Computed values

W(110)/a-HfO₂/W(110) stack, interface 2; r2SCAN meta-GGA (remark: one small model of the interface; the same calculation in HSE06 failed its lab check); SBH for electrons at the metal/oxide contact: 1.14 eV
AlN (P6₃mc, no. 186), ordered alloy with yttrium at a site fraction x = 1/2 on the aluminum sublattice, wurtzite structure, neutral AlYN2 cell of symmetry P3m1, Y fills whole (0001) planes, in tension along [0001], other stresses relaxed; r2SCAN meta-GGA; interatomic distance of the most elongated Y-N neighbor pair at 12.5% strain in tension: 2.568 angstrom; interatomic distance of the most elongated Y-N neighbor pair at 15% strain in tension: 2.661 angstrom; interatomic distance of the most elongated Y-N neighbor pair at 17.5% strain in tension: 2.791 angstrom; interatomic distance of the most elongated Y-N neighbor pair at 20% strain in tension: 2.942 angstrom; interatomic distance of the most elongated Y-N neighbor pair at 22.5% strain in tension: 3.144 angstrom
the gas-phase reaction SbH2(NEt2) → SbH2 + NEt2; a collision-limit estimate on ωB97M-V//PBE0-D3(BJ) (remark: not checked against measurements); upper-limit estimate of log10(k_∞ / s⁻¹) at T = 200 °C: -2.7; upper-limit estimate of log10(k_∞ / s⁻¹) at T = 300 °C: 1.0; upper-limit estimate of log10(k_∞ / s⁻¹) at T = 400 °C: 3.5
gas-phase reaction HfCpCl3 + Si(OOH)(OSiH3)3 → Hf(OOSi(OSiH3)3)Cl3 + CpH, second reactant: a molecular model of a hydroperoxide; surface modeled: silica; ωB97M-V//ωB97X-D3(BJ) (remark: not checked against measurements; another of the model's groups binds in the highest saddle, which may lie too low; part of the path wasn't followed, so the barrier may be higher); 298 K activation enthalpy for the singlet channel measured from the separated-reactant asymptote: 46.2 kJ mol⁻¹
reaction Al(CH3CH(CH2)CH3)(N(CH3)2)* → Al(N(CH3)2)* + CH3CH(CH2)CH3* on Al-terminated Al3Ti(110); harmonic transition-state theory on rev-vdW-DF2 (remark: this method missed its lab check on barriers); base-10 logarithm of the forward reaction rate constant in s⁻¹ at 200 °C: 3.3; base-10 logarithm of the forward reaction rate constant in s⁻¹ at 300 °C: 4.9; base-10 logarithm of the forward reaction rate constant in s⁻¹ at 400 °C: 6.0
the gas-phase dissociative ionization e⁻ + Si(allyl)Cl3 → SiCl3⁺ + allyl + 2 e⁻; ωB97M-V//ωB97X-D3(BJ) (remark: not checked against measurements); thermodynamic threshold (T = 0 K): 11.12 eV
non-crystalline InGaZnO₄ formed by cooling at 3 kelvin per picosecond, O atom (neighbours Ga at 1.78 Å (which has 4 O), Zn at 2.02 Å (4 O), In at 2.18 Å (5 O); 2.22 Å from the defect) at an O vacancy (charge +2; the missing O was bonded to 2 In and 1 Ga; nearest metals In at 2.5 Å, In at 2.6 Å, Ga at 2.6 Å, Ga at 3.2 Å and Zn at 3.2 Å); LAK ΔSCF on r2SCAN geometries (remark: not checked against measurements; a learned potential made the glass; without the cell's charged background, about 0.2 eV higher per unit of positive charge); O 1s core-level binding energy shift relative to the O average in the defect-free film: -0.37 eV
C + Co system (two neutral atoms in free space), lowest electronic state found, relative to the separate atoms; scalar-relativistic ωB97M-V (remark: not checked against measurements); interaction energy ΔE_int at 0.1 Å: 11472.1 eV; interaction energy ΔE_int at 0.125 Å: 7987.0 eV; interaction energy ΔE_int at 0.15 Å: 5809.2 eV; interaction energy ΔE_int at 0.2 Å: 3313.9 eV; interaction energy ΔE_int at 0.25 Å: 2035.3 eV; interaction energy ΔE_int at 0.3 Å: 1332.2 eV
the reaction SiH2OCH3* → CH3O* + SiH2* on Si-terminated TaSi2(10-12); rev-vdW-DF2 (remark: not checked against measurements; the surface itself rearranges); ΔE of reaction with adsorbates at infinite separation: -0.18 eV
a-In–Ga–Zn–O with cation ratio In:Ga:Zn = 3:1:1, O atom (bonded to 2 In, 1 Ga and 1 Zn; to 1 In, 1 Ga and 1 Zn without the defect; 3.17 Å from the defect) at interstitial H (charge -1; as a hydroxyl; nearest metals In at 2.7 Å, In at 2.8 Å, In at 2.9 Å, Ga at 2.9 Å and Zn at 3.1 Å); HSE06 on r2SCAN geometries (remark: such values missed their lab check; a learned potential made the glass; it may ionize in a larger cell; metals trap two of the electrons, and in HSE06 such forms are almost never as stable as charge +1; includes a lasting rearrangement of the glass; the sign means little, as η is near 1); nuclear quadrupole coupling constant C_Q of ¹⁷O: -3.87 MHz
gaseous VH2, name: vanadium dihydride; ωB97M-V//ωB97X-D3(BJ) (remark: not checked against measurements); adiabatic ionization energy (rearranged cation): 6.82 eV; EA_v: 0.58 eV; electron affinity E(optimized neutral) − E(optimized anion): 0.70 eV; E(neutral) − E(anion) at the anion's equilibrium geometry: 1.00 eV
ionizing collision of an electron with a free GeO₂ molecule producing GeO + O⁺ + 2e; r2SCAN-D4//ωB97X-D3(BJ) (remark: not checked against measurements); thermodynamic threshold (T = 0 K): 16.84 eV
hexagonal GaN, defect pair of Ga-site Fe and the N vacancy (FeGa–VN), charge 0, spin 2, about Cs symmetry, nucleus: Fe with 3 N at 1.99 to 2.03 Å, part of the defect and with the most spin; r2SCAN on HSE06 geometries; net spin within the atom's Voronoi cell: 3.592 electrons
t-phase Hf₀.₅Zr₀.₅O₂ (space group P42/nmc) with 6.25 cation% Si, clamped to the polar phase's (111) plane at +1% biaxial strain, in its own lowest orientation, one quasi-random Hf15Zr15Si2O64 cell; HSE06 on r2SCAN+rVV10 geometries (remark: the same calculation in r2SCAN+rVV10 missed its lab check; the monoclinic phase is strongly distorted; the tetragonal cell is distorted, and is tetragonal only on average); relative energy ΔE (vs. monoclinic film): -38.3 meV per formula unit
Cl₂ adsorption complex on clean Ru(0001), coverage 0.99 per nm², reacted: split into 2 × Cl (on Ru), 1 Cl-Cl bond opened; rev-vdW-DF2 (remark: the same calculation in r2SCAN+rVV10 missed its lab check); reactive chemisorption energy, gas-phase reference (negative = exothermic): -5.18 eV
non-crystalline In-Zn oxide of metal composition In:Zn = 5:1, O atom (bonded to 3 In and 1 Zn; 2.83 Å from the defect) at an O vacancy (charge +2; the missing O was bonded to 4 In; nearest metals In at 2.3 Å, In at 2.5 Å, In at 2.6 Å, In at 2.7 Å and Zn at 3.2 Å); HSE06 on r2SCAN geometries (remark: such values missed their lab check; a learned potential made the glass; the sign means little, as η is near 1); nuclear quadrupole coupling constant C_Q of ¹⁷O: 2.90 MHz
amorphous Ga2O3, O vacancy (charge +1; the missing O was bonded to 3 Ga; nearest metals Ga at 1.9 Å, Ga at 2.2 Å, Ga at 2.6 Å, Ga at 2.7 Å and Ga at 2.9 Å); HSE06 hybrid DFT (remark: not checked against measurements; a learned potential made the glass); energy measured from the midpoint of the two neighbouring charge states' energies (never thermodynamically stable if positive): 0.76 eV
4H-SiC, Si-site Ag (AgSi), on the hexagonal site of Si, net spin 3 μB at charge 0 and 2 μB at charge -1; HSE06 + one-dimensional multiphonon theory (remark: the spin is unsure; from an extrapolated curve; other routes probably dominate; such values missed their lab check badly, and real capture can be far faster); direct non-radiative multiphonon capture cross-section for electrons at 300 K, defect initially in charge state 0: 1.2e-23 cm²; direct non-radiative multiphonon capture cross-section for electrons at 150 K, defect initially in charge state 0: 6.7e-24 cm²; direct non-radiative multiphonon capture cross-section for electrons at 450 K, defect initially in charge state 0: 3.7e-23 cm²; direct multiphonon rate coefficient for electron capture at T = 300 K into the defect with initial charge q = 0: 2.3e-16 cm³/s; E_a of the electron capture cross section around 300 K, defect initially in charge state 0: 0.05 eV
disordered RuO2 layer on Ru(0001), with 3.8 OH per nm² (a model of ruthenium's native oxide), full inhibitor layer of butanethiol (bound by BuSH + OH* → C4H9S* + H2O), 1.57 nm² cell, 3.8 molecules per nm²; optB88-vdW//r2SCAN+rVV10 (remark: r2SCAN+rVV10 missed its lab check on layers' densities and losses; its electronic state is in doubt; one patch of a glass that a learned potential made; sensitive to the site); average reaction energy per molecule: -1.31 eV; reaction energy for re-adsorption of the most weakly bound molecule: -0.99 eV
CuAu-type MgIn; LAK (remark: not checked against measurements); Sharvin conductance per unit area through the (001) plane: 0.864 ×10¹⁵ S/m²; Sharvin conductance per unit area through the (100) plane: 0.896 ×10¹⁵ S/m²; Sharvin conductance per unit area through the (110) plane: 0.985 ×10¹⁵ S/m²; Sharvin conductance per unit area through the (101) plane: 0.888 ×10¹⁵ S/m²; Sharvin conductance per unit area through the (111) plane: 0.973 ×10¹⁵ S/m²; ballistic conductance per area, mean over all planes: 0.926 ×10¹⁵ S/m²
gaseous Al(NCO)2, name: bis(isocyanato)aluminium; PBE0-D3(BJ)//ωB97X-D3(BJ) (remark: not checked against measurements); vertical ionization potential: 8.75 eV; first adiabatic ionization energy: 7.70 eV; EA_v: 1.74 eV; electron affinity E(optimized neutral) − E(optimized anion): 2.26 eV; E(neutral) − E(anion) at the anion's equilibrium geometry: 2.83 eV
Si-site S at the symmetric tilt grain boundary with (112) boundary plane and [11̄0] tilt axis in C11b WSi₂, one solute atom per 0.82 nm²; DFT (PBEsol) (remark: not checked against measurements); solute-induced change in the work of separation per solute atom in the Rice-Wang model, lowest-energy site on either fracture surface (negative = embrittling): -0.99 eV
monoclinic HfO₂, Hf-site Au (AuHf), net spin 1 μB at charge +2 and 0 μB at charge +1; HSE06 hybrid DFT (remark: the host also self-traps holes; such barriers missed their lab check, and real ones can be far lower); height of the crossing point above the initial-state minimum in the configuration coordinate diagram, hole capture at q = +1: 0.15 eV
cyclo[CH(SiCl2)CHCHCHCH] adsorbed on Ni-terminated δ-Ni2Si(100) (axes b < a < c); rev-vdW-DF2; longest carbon-carbon bond length in the adsorbate: 1.52 angstrom
reaction Mo(CO)6* → Mo(CO)5* + CO* on Si-terminated tetragonal MoSi2(112) precovered with 2.4 Cl per nm², 1.65 nm² cell; RPBE//rev-vdW-DF2; reverse activation energy relative to the separately adsorbed products: 1.58 eV; transition-state energy relative to the gas-phase reactant: 2.13 eV
hydroxylated α-cristobalite SiO₂(101) (single silanols, 4.9 OH/nm²), reaction O-H* + SiMeCl3 → O-SiMeCl2* + HCl (first ligand exchange), 1.63 nm² cell; transition-state theory on rev-vdW-DF2//r2SCAN+rVV10 (remark: r2SCAN+rVV10 missed its lab check on barriers); common logarithm of the rate coefficient in s⁻¹ for reaction from the adsorbed state at T = 300 °C: 4.3; common logarithm of the rate coefficient in s⁻¹ for reaction from the adsorbed state at T = 400 °C: 5.3
tetragonal (P42/nmc) HfO2 with La on 12.5% of the cation sites and F on 6.25% of the anion sites, stress-free, one quasi-random Hf28La4O60F4 cell; r2SCAN meta-GGA (remark: the same calculation in r2SCAN+rVV10 missed its lab check; the tetragonal cell is distorted, and is tetragonal only on average); energy above the polar orthorhombic phase (Pca2_1): 17.2 meV per formula unit
non-polar orthorhombic (Pbcn) HfO2 with Ce on 6.25% of the cation sites, with the dopants filling adjacent cation planes in turn, normal to the polar phase's c axis, stress-free, Hf30Ce2O64 cell; r2SCAN meta-GGA; shortest pseudocubic lattice parameter: 4.944 angstrom; second-longest pseudocubic lattice parameter: 5.240 angstrom; pseudocubic long-axis length: 5.737 angstrom
hydrogen interstitial in an amorphous HfO₂ capacitor stack with Ru(0001) electrodes, 1.1 Å from the electrode's outer plane at interface 1, 10.5×10¹³ per cm²; LAK (remark: one site in one model; only its sign was checked against measurements); change in n-type Schottky barrier height, ΔSBH_n (positive with rising EWF): 0.01 eV
gas-phase oxidative addition Ir(MeCp) + CH4 → IrH(MeCp)(CH3); PW6B95-D3(BJ)//ωB97X-D3(BJ) (remark: the same calculation in ωB97M-V missed its lab check on activation energies; a lower saddle may exist; one step's saddle wasn't found in DFT; strong spin-orbit coupling is left out); H(TS) − ΣH(isolated starting reactants) at 298 K for step 2 of 2 on the singlet path: -44.4 kJ mol⁻¹
GaAs (F4̄3m, no. 216), under a constant hydrostatic pressure of 4 GPa, in tension along [100], other stresses relaxed, stress and strain counted from the hydrostatic state; r2SCAN meta-GGA; enthalpy per atom at 1% tensile strain relative to zero strain: 0.6 meV per atom; enthalpy per atom at 2.5% tensile strain relative to zero strain: 3.9 meV per atom; enthalpy per atom at 5% tensile strain relative to zero strain: 15.7 meV per atom; enthalpy per atom at 7.5% tensile strain relative to zero strain: 35.9 meV per atom; enthalpy per atom at 10% tensile strain relative to zero strain: 64.2 meV per atom; enthalpy per atom at 12.5% tensile strain relative to zero strain: 100.6 meV per atom
bare TiN(100), reaction [C2H3O2]* + Ru(dmbd)(CO)3 → [C2H3O2]Ru(dmbd)(CO)2* + CO (Ru(dmbd)(CO)3 = tricarbonyl(2,3-dimethylbutadiene)ruthenium) at a full inhibitor layer of acetic acid (bound by AcOH → C2H3O2* + ½ H2; 5.6 per nm²), 1.78 nm² cell; r2SCAN+rVV10 (remark: not checked against measurements; from a constrained structure, not a true saddle; its electronic state is in doubt); E_a from the adsorbed state: 4.24 eV